ordered MgSn0.5Si0.5As2 (space group #82), -2% (100) biaxial strain | DD-RSH-CAM | computed smallest direct gap: 1.856 eV | median energy of the optical transitions: 4.524 eV
C2H6Se6 (space group #14), -1.5% axial strain along [010] at fixed cross-section | HSE06+D3 | computed smallest direct gap: 1.372 eV | hole mass (harmonic mean over directions): 2.709 m_e | energy relative to the unstrained cell: 0.172 meV/atom | uniaxial stress, positive in tension: -0.113 GPa
scheelite-type YVO4 (space group I41/a), +1.2% biaxial strain in the (100) plane | HSE06 | computed smallest direct gap: 4.460 eV | energy relative to the unstrained cell: 2.204 meV/atom | mean in-plane stress, positive in tension: 2.606 GPa [experimental value: unstrained YVO4 (I41/amd): band gap = 3.7 eV (host lattice of activated phosphor)]
C4H6N6O3 (space group #15), pressure: 4 GPa | r2SCAN+D3(BJ)-ATM | computed smallest direct gap: 2.423 eV